DFT results

r2SCAN meta-GGA run on PbHgTe2 (space group R-3m), at 3 GPa finished: density of states within about 0.2 eV of the Fermi level = 0.322 states/eV per atom, mean Fermi velocity = 6.869 10⁵ m/s